First-principles data

With r2SCAN meta-GGA, we obtain for Cs₂TiTeO₆ [Fm-3m, no. 225] a ρ of 6.569 g/cm3, a mean distance to the closest neighbouring atom of 2.184 Å, a cell length a of 8.159 Å and a mean bond length between the Cs site and its 12 nearest neighbours of 2.885 Å.
Calculations on ZnInGaSe₃Te [P1, no. 1] with DFT (PBEsol) yield a lowest zone-centre optic mode frequency (negative when imaginary) of 61.53 cm-1.
Calculations on ordered PtTe₀.₅S₁.₅ [P-3m1, no. 164] with r2SCAN+D3(BJ) yield a V/N of 20.9 Å3/atom.
Calculations on MgZn₄S₃Se₂ [R3m, no. 160] (+1.2% uniaxial strain along [1-100]) with PET-OMat-S (machine-learned potential) yield a V/N of 22.3 Å3/atom.
With r2SCAN meta-GGA, we obtain for Y₂AgGe [Amm2, no. 38] a ρ of 6.156 g/cm3, a mean distance to the closest neighbouring atom of 2.914 Å, a cell length a of 4.290 Å, a b lattice parameter of 4.109 Å, a c of 10.97 Å and a mean bond length between the Ge site and its 9 nearest neighbours of 3.014 Å.
With HSEsol, we obtain for LaPdSi [I4₁md, no. 109] a V/N of 21.7 Å3/atom.
Calculations on Zr₂V₃Mn [R-3m, no. 166] with HSE06 hybrid DFT yield an electronic DOS in a window of about ±0.2 eV centered on the Fermi energy of 0.767 states/eV per atom.
Calculations on In4AsP3 [Pm-3m] with HSE06 hybrid DFT yield a lowest zone-centre optic mode frequency (negative when imaginary) of 45.59 cm-1.